First-principles data

C12H13ClO4 (P-1, no. 2) / DFT-HSE06 / calculated minimum direct band gap 3.87 eV / calculated Eg (with SOC) 3.87 eV
Ca10(CO3)(PO4)6 (P1, no. 1) / DFT-r2SCAN / calculated bandgap 5.87 eV
ScHf2Ir9 (P4/mmm) / DFT-r2SCAN / λ at the reflectance dip 450 nm / dip reflectance 41 %
NaTl2GdF6 (I4/m, no. 87) / DFT-r2SCAN / principal component of the electric field gradient at the gadolinium site 0.32 ×10²¹ V/m² / quadrupole asymmetry parameter for gadolinium 0.00 / size of the Gd NMR quadrupolar coupling CQ 9.73 MHz / highest NQR transition frequency for Gd 4.87 MHz
AgCd2TeO6 (P1, no. 1) / DFT-r2SCAN / density of states effective mass for electrons 9.2 m_0 / effective density of states in the conduction band at 300 K 7e+20 cm⁻³ / gap to the next-higher conduction band in the same spin channel 1.14 eV / effective hole mass 4.2 m_0 / DOS effective mass m*_DOS (holes) 8.0 m_0 / effective density of states in the valence band at 300 K 5.6e+20 cm⁻³
Dy2Co3Si5 (C2/c, no. 15) / DFT-r2SCAN / average atomic basin volume of dysprosium from Bader analysis 14.9 Å³ / average atomic basin volume of cobalt from Bader analysis 13.9 Å³ / average atomic basin volume of silicon from Bader analysis 14.8 Å³
La2IrGa7 (P-4m2) / DFT-r2SCAN / mean atoms-in-molecules (AIM) charge on La 1.48 e / mean atoms-in-molecules (AIM) charge on Ir -1.37 e / mean atoms-in-molecules (AIM) charge on Ga -0.23 e
SrPd2In5 (Immm) / DFT-r2SCAN / average atomic basin volume of strontium from Bader analysis 21.4 Å³ / average atomic basin volume of palladium from Bader analysis 24.0 Å³ / average atomic basin volume of indium from Bader analysis 23.9 Å³
La2ScSb2 (P4/mbm, no. 127) / r2SCAN+rVV10 / maximum ρλ over the transport axes 40.3 ×10⁻¹⁶ Ω m² / transport spin polarization Pt 18 %
Pb2MnO4 (P-421c) / r2SCAN+U / net magnetization 0.00 Bohr magnetons per atom
C18H14Cl2PdSe2 (P-1, no. 2) / r2SCAN+rVV10 / nearest-neighbour C–H distance 1.08 Å / minimum C–C interatomic distance 1.38 Å / nearest-neighbour C–Se distance 1.93 Å / nearest-neighbour Pd–Cl distance 2.34 Å
6H-perovskite Ba3CaRu2O9 / DFT-r2SCAN / energy offset ΔE to the next same-spin valence band 0.00 eV
Ta3VMo2 (P4/mmm) / DFT-r2SCAN / reflectivity (450 nm) 50 % / reflectivity (550 nm) 50 % / reflectivity (633 nm) 53 % / reflectivity (650 nm) 54 %
BaGeF6 (R-3) / DFT-r2SCAN / size of the Ge NMR quadrupolar coupling CQ 5.41 MHz / highest NQR transition frequency for Ge 0.902 MHz / principal component of the electric field gradient at the fluorine site 13.4 ×10²¹ V/m² / quadrupole asymmetry parameter for fluorine 0.26
Sr2Rh9B6 (P6/mmm, no. 191) / DFT-r2SCAN / imaginary part of the dielectric constant due to interband transitions at 3 eV 8.3 / imaginary part of the dielectric constant due to interband transitions at 5 eV 7.5
C26H40O2 (P-1, no. 2) / r2SCAN+rVV10 / electron effective mass m* 9.60 m_0
LiAc4CuO8 (Cmmm, no. 65) / DFT-r2SCAN / size of the Cu NMR quadrupolar coupling CQ 56.2 MHz / highest NQR transition frequency for Cu 28.1 MHz
Na4(SeO4)2·3H2O (Fdd2, no. 43) / DFT-HSE06 / calculated bandgap 5.94 eV
La4Pt2Bi (Cmcm, no. 63) / DFT-r2SCAN / principal component of the electric field gradient at the bismuth site -16.5 ×10²¹ V/m² / quadrupole asymmetry parameter for bismuth 0.64 / size of the Bi NMR quadrupolar coupling CQ 169 MHz / highest NQR transition frequency for Bi 27.1 MHz
Hf2Cr3Co (C2/m) / DFT-r2SCAN / elastic stiffness C46 14.4 GPa
Ag2ZnCoF6 (P21/c, no. 14) / r2SCAN+U / elastic stiffness C46 -0.4 GPa
Sc3Ni4As4 (Pm) / DFT-r2SCAN / formation enthalpy -0.90 eV per atom
RbLaCdS3 (Cmcm) / r2SCAN+rVV10 / average atomic basin volume of rubidium from Bader analysis 28.8 Å³ / average atomic basin volume of lanthanum from Bader analysis 21.1 Å³ / average atomic basin volume of cadmium from Bader analysis 19.3 Å³ / average atomic basin volume of sulfur from Bader analysis 34.7 Å³
Sr2NiRuO6 (I4/m, no. 87) / r2SCAN+U / logarithmic volume derivative of the magnetic moment 0.01 / bulk modulus 152 GPa